Within r²SCAN, P at an interstitial site (P_{i}) in Ni5Ge2 [#185] (remark: with one Ge atom pushed out of its site) is found to have a change in cell volume induced by one extra phosphorus atom of 9.9 Å^3.

P at an interstitial site (P_{i}) in MnP-type iridium monosilicide [#62] was studied in r²SCAN (remark: with one Si atom pushed out of its site), where its change in cell volume induced by one extra phosphorus atom equals 22.5 Å^3.

P at an interstitial site (P_{i}) in La3PbSn6 [#65] was studied in r²SCAN, where its change in cell volume induced by one extra phosphorus atom equals 13.2 Å^3 and its net spin moment change of the simulation cell after inserting one phosphorus atom equals 0.00 μ_B.

Within r²SCAN, P at an interstitial site (P_{i}) in ZnRuO4 [#13] is found to have a change in cell volume induced by one extra phosphorus atom of 10.0 Å^3 and a net spin moment change of the simulation cell after inserting one phosphorus atom of 2.83 μ_B.

Within r²SCAN, P at an interstitial site (P_{i}) in anti-bixbyite trizinc dinitride (remark: with one N atom pushed out of its site) is found to have a change in cell volume induced by one extra phosphorus atom of 25.6 Å^3.

Within r²SCAN, interstitial P in wolframite-type ScNbO4 [P2/c] is found to have a change in cell volume induced by one extra phosphorus atom of 16.6 Å^3 and a net spin moment change of the simulation cell after inserting one phosphorus atom of 3 μ_B.

Within r²SCAN, P at an interstitial site (P_{i}) in Ca2ScO3 [#71] is found to have a change in cell volume induced by one extra phosphorus atom of 45.2 Å^3 and a net spin moment change of the simulation cell after inserting one phosphorus atom of 0.00 μ_B.

P at an interstitial site (P_{i}) in ordered NiGe0.25Si0.75 [#11] was studied in r²SCAN, where its change in cell volume induced by one extra phosphorus atom equals 19.9 Å^3 and its net spin moment change of the simulation cell after inserting one phosphorus atom equals 0.00 μ_B.

P at an interstitial site (P_{i}) in Hf2Al4C5 [#166] was studied in r²SCAN, where its change in cell volume induced by one extra phosphorus atom equals -0.4 Å^3 and its net spin moment change of the simulation cell after inserting one phosphorus atom equals 0.00 μ_B.

Within r²SCAN, P at an interstitial site (P_{i}) in UZrC2 [#166] (remark: with one C atom pushed out of its site) is found to have a change in cell volume induced by one extra phosphorus atom of 17.5 Å^3.

Within r²SCAN, P at an interstitial site (P_{i}) in Hf3BN2 [#71] (remark: with one N atom pushed out of its site) is found to have a change in cell volume induced by one extra phosphorus atom of 18.4 Å^3.

Interstitial P in Zr4CuN2 [Cmcm] was studied in r²SCAN (remark: with one N atom pushed out of its site), where its change in cell volume induced by one extra phosphorus atom equals 23.5 Å^3.